Calculated properties

According to DFT-PBEsol, Au3 Cu2(110) surface in I4/mmm, tetragonal (6.0 Å film) has a calculated band gap of 0.0 eV.
At the r2SCAN+D3(BJ) level, Ag1 Ca1 Pd1 Si2(100) surface in I-4m2, tetragonal (4.2 Å film) shows a calculated band gap of 0.0 eV.
At the DFT (LDA) level, Co2 Si2 W1(100) surface in I4/mmm, tetragonal (7.0 Å film) shows a calculated band gap of 0.0 eV.
According to DFT (LDA), Li4 Os4 Pb3 Sn1 V4 in P-43m, cubic (remark: doubtful: the gap is so narrow that the bands may be crossed or inverted) has a calculated band gap of 0.1 eV.
At the HSE12 level, Na3GaI4 in I4/mmm shows a calculated band gap of 3.0 eV.
According to DFT-HSE06, a (110) thin film of In2 Ir1 (about 9 Å thick, with Zn for the outermost In) has a calculated band gap of 0.0 eV.
At the DFT-r2SCAN level, Co3 Ni2 Rh1(11-20) surface in P3m1, trigonal (3.8 Å film) shows a calculated band gap of 0.0 eV.
At the DFT-r2SCAN level, C2 Ga1 Sb1 Sc4 in P-6m2, hexagonal shows a calculated band gap of 0.0 eV.